We ran HSE06 on r2SCAN geometries on an O atom (bonded to 1 In and 3 Zn; 2.89 Å from the defect) at interstitial H (charge +1; as a hydroxyl; nearest metals Zn at 2.5 Å, Zn at 2.5 Å, In at 2.8 Å, In at 2.9 Å and In at 3.1 Å) in amorphous indium-zinc oxide (1:1 In:Zn) (remark: such values missed their lab check; a learned potential made the glass) and found that its quadrupole coupling C_Q of ¹⁷O is -1.84 MHz.

When partially I-substituted Si(100)-(2×1):H (one H per dimer atom, 6.8 H nm⁻² exchanged for I) (cell area 1.18 nm²) is calculated with r2SCAN+rVV10, the mean Bader charge (added I bonded to 1 Si) is -0.52 e and the mean I-Si bond length (added I bonded to 1 Si) is 2.455 Å.

When the (112) surface of tetragonal (P42/nmc) ZrO2 (indexed on the primitive cell, with water at a chemical potential of -1.0 eV from a free molecule's energy at 0 K, lowest termination found) is calculated with r2SCAN+rVV10 (remark: not checked against measurements), the water coverage is 5.4 H2O per nm².

We ran DFT-LDA on ZrO2 (Pca2₁) doped with Ge at 6.25% of the cation sublattice (epitaxial constraint: polar phase (111), biaxial strain +1%, orientation of lowest energy for this phase, 1 SQS, Zr30Ge2O64) (remark: not checked against measurements) and found that its energy relative to the polar Pca21 film is 0.0 meV per formula unit.